{"formula": "gaseous CoCp(NCMe)⁺", "case": "quartet, rearranged, cation of: (acetonitrile)(cyclopentadienyl)cobalt", "xc": "ωB97M-V//ωB97X-D3(BJ)", "remark": "the doublet is spin-contaminated, so the true gap may differ much", "doublet-state electronic energy with respect to the quartet state [eV]": 0.51}